formula  symmetry  system  functional  remark  result
Ni3Pt4Cu  P4/mmm  +1% uniaxial strain along [001]  r2SCAN meta-GGA  -  net magnetization 0.5 μB/atom
Pd₃In₂Sn₃  R3̄m, #166  -  r2SCAN meta-GGA  -  enthalpy of formation -0.1 eV atom⁻¹
CsCl-type SrSe  -  -  DFT-LDA  -  harmonic average of the effective mass of holes over crystal directions 0.311 m_e
CaBi₂TiO₆  R3, #146  -  SevenNet-l3i5 (machine-learned potential)  -  frequency of the lowest Γ-point optical mode (negative values denote imaginary frequencies) 84.33 cm^-1
Pd₁₂CuSn₃  P4/mmm, #123  -  DFT (PBEsol)  doubtful: the average over energy may be far from the value at the Fermi level itself, and can even change the other way  density of states N(E) averaged over approximately EF ± 0.4 eV 0.718 states/eV per atom
NaLiRaSnS₄  I4̄, #82  cell parameters taken from NaLiRaSnSe₄  mBJ  -  calculated electronic band gap 3.6 eV
Sr₂In₆Pb  P3̄m1, #164  -  OFR2  -  density of states N(E) averaged over approximately EF ± 0.2 eV 0.464 states/eV per atom
La₃Ni₂  I4/mmm, #139  -  DFT (PBEsol)  -  elastic constant C33 47.99 GPa; elastic constant C44 8.05 GPa; ν (Hill average) 0.380; longitudinal wave speed cL in a polycrystal 2.798 km/s; aggregate shear-wave velocity VS 1.230 km/s; elastic-constant Debye temperature TD 142.9 K